r2SCAN gives an In atom (bonded to 6 O; to 5 O without the defect; 2.77 Å from the defect) at interstitial H (charge +1; as a hydroxyl; nearest metals Ga at 2.5 Å, In at 2.7 Å, In at 2.8 Å, Ga at 3.1 Å and In at 3.1 Å) in InGaZnO₄ with an amorphous structure (remark: such values missed their lab check, which had only other elements; a learned potential made the glass; the sign means little, as η is near 1) a QCC C_Q for In-115 of 320 MHz and an asymmetry ηQ of the quadrupole coupling tensor of 0.90.